Calculated properties

tetragonal AcAgBi2 [P4/nmm]; r2SCAN+rVV10; G: 25 GPa; E: 65 GPa
monoclinic ScMo2O6 [P21]; r2SCAN+U; G: 96 GPa; E: 250 GPa
tetragonal HfRhGa2 [I4mm]; DFT-r2SCAN; G: 68 GPa; E: 178 GPa
orthorhombic HfBeB4 [Cmmm]; r2SCAN+rVV10; G: 162 GPa; E: 394 GPa